Mg1 O6 Zn5 (space group C2) / rigid-ion Morse (force field) (remark: without LO-TO splitting) / highest zone-center phonon frequency 631 cm⁻¹
Hf3 N6 Ti1 Zr2 (space group C2/m) / PBEsol (remark: without LO-TO splitting) / highest zone-center phonon frequency 567 cm⁻¹
Nb1 Si6 Ta2 (space group C222) / PET-MAD-S 1.6 (machine-learned potential) (remark: without LO-TO splitting) / highest zone-center phonon frequency 391 cm⁻¹
Al1 Co1 Mn1 Si1 (space group F-43m) / MACE-MPA-0 (machine-learned potential) (remark: without LO-TO splitting) / highest zone-center phonon frequency 331 cm⁻¹
N2 Nb1 V1 (space group P3m1) / MACE-MPA-0 (machine-learned potential) (remark: doubtful: it relaxed to a cell whose proportions differ from the given one's by over 8%; without LO-TO splitting) / highest zone-center phonon frequency 488 cm⁻¹
Ba2 F3 H1 (space group R3m) / PET-MAD-S 1.6 (machine-learned potential) (remark: without LO-TO splitting) / highest zone-center phonon frequency 815 cm⁻¹
Pb2CGe (space group R3m) / PET-MAD-S 1.6 (machine-learned potential) (remark: without LO-TO splitting) / highest zone-center phonon frequency 450 cm⁻¹
Ag2 Ni1 Sn1 (space group P4/nmm) / SevenNet-0 (machine-learned potential) (remark: doubtful: it relaxed to a cell whose proportions differ from the given one's by over 8%; without LO-TO splitting) / highest zone-center phonon frequency 185 cm⁻¹
Fe1 Sb4 Ti1 (space group I422) / SevenNet-l3i5 (machine-learned potential) (remark: without LO-TO splitting) / highest zone-center phonon frequency 234 cm⁻¹
Hf1 S6 Sn2 (space group C2/m) / PET-OMAD-S+D3(BJ) (machine-learned potential) (remark: without LO-TO splitting) / highest zone-center phonon frequency 335 cm⁻¹
Mn2ZnS3 (space group Immm) / PET-OMat-S (machine-learned potential) (remark: not the ground state; without LO-TO splitting) / highest zone-center phonon frequency 243 cm⁻¹
WTiO4 (space group Pmma) / PET-MAD-S 1.6 (machine-learned potential) (remark: without LO-TO splitting) / highest zone-center phonon frequency 716 cm⁻¹
In1 N3 Sc1 Y1 (space group P3m1) / MACE-MPA-0+D3(BJ) (machine-learned potential) (remark: without LO-TO splitting) / highest zone-center phonon frequency 563 cm⁻¹
Al2 Ce2 Ge1 Si1 (space group Imm2) / PET-OMat-S (machine-learned potential) (remark: without LO-TO splitting) / highest zone-center phonon frequency 430 cm⁻¹
Bi2Sb2Te5Se (space group Cm) / MACE-MPA-0 (machine-learned potential) (remark: without LO-TO splitting) / highest zone-center phonon frequency 169 cm⁻¹
La1 Nb1 O8 Si2 (space group I-4m2) / PBEsol (remark: without LO-TO splitting) / highest zone-center phonon frequency 1031 cm⁻¹
Nb1 P2 Ta1 (space group Cm) / SevenNet-l3i5 (machine-learned potential) (remark: without LO-TO splitting) / highest zone-center phonon frequency 353 cm⁻¹
Ga1 In1 S1 Se1 (space group R3m) / PET-MAD-S 1.6+D3(BJ) (machine-learned potential) (remark: without LO-TO splitting) / highest zone-center phonon frequency 303 cm⁻¹
Ge1 Ni2 Si1 (space group Pmn21) / PBEsol (remark: without LO-TO splitting) / highest zone-center phonon frequency 396 cm⁻¹
Pb5S4Se (space group R-3m) / PET-MAD-S 1.6 (machine-learned potential) (remark: without LO-TO splitting) / highest zone-center phonon frequency 250 cm⁻¹
Sn2GeSi (space group R3m) / PBEsol (remark: without LO-TO splitting) / highest zone-center phonon frequency 331 cm⁻¹
Al3 As1 P2 (space group Pmn21) / PET-OMAD-S (machine-learned potential) (remark: without LO-TO splitting) / highest zone-center phonon frequency 446 cm⁻¹
Al1 As1 Ni2 (space group Pmn21) / PET-OMat-S (machine-learned potential) (remark: without LO-TO splitting) / highest zone-center phonon frequency 338 cm⁻¹
N2 O1 Ti2 (space group Cmc21) / PBEsol (remark: without LO-TO splitting) / highest zone-center phonon frequency 871 cm⁻¹
C1 Ge4 Si5 (space group R3m) / MACE-MPA-0 (machine-learned potential) (remark: without LO-TO splitting) / highest zone-center phonon frequency 637 cm⁻¹
Ge2 Ni3 (space group P-6m2) / PBEsol (remark: without LO-TO splitting) / highest zone-center phonon frequency 346 cm⁻¹
C1 Nb1 Ta1 (space group P3m1) / PBEsol (remark: without LO-TO splitting) / highest zone-center phonon frequency 652 cm⁻¹
C1 N2 Zr3 (space group Immm) / PET-OMat-S (machine-learned potential) (remark: without LO-TO splitting) / highest zone-center phonon frequency 565 cm⁻¹
Nb4As3P (space group Cm) / PET-OMAD-S (machine-learned potential) (remark: without LO-TO splitting) / highest zone-center phonon frequency 376 cm⁻¹
Al1 As3 Ga1 In1 (space group Imm2) / PET-MAD-S 1.6 (machine-learned potential) (remark: without LO-TO splitting) / highest zone-center phonon frequency 364 cm⁻¹
Na2CoRuO4 (space group C2/m) / PET-OMat-S (machine-learned potential) (remark: without LO-TO splitting) / highest zone-center phonon frequency 529 cm⁻¹
Mg2SnSiN4 (space group I-4) / PET-OMat-S (machine-learned potential) (remark: without LO-TO splitting) / highest zone-center phonon frequency 748 cm⁻¹